Computed values

When a Si atom (bonded to 3 O at 1.63 to 1.64 Å; 1.5 Å from the defect's centre; 4.1 Å into the amorphous SiO2 from the interface) at an O vacancy (charge 0; 4.6 Å into the amorphous SiO2 from the interface) in a stack of SiO2 on 4H-SiC(1-100) is calculated with PBEsol ΔSCF on HSE06 geometries (remark: atoms' shifts narrowly missed their lab check; one small model of the interface; the frozen core made Si's shifts 12% too large in test molecules), the Si 2p core-level shift (CLS) referenced to the same atom in the defect-free cell is -0.80 eV, the initial-state component of the Si 2p CLS vs. the same atom in the defect-free cell is 0.02 eV and the screening part of the defect-induced Si 2p core-level shift (same atom, with vs. without the defect) is -0.82 eV.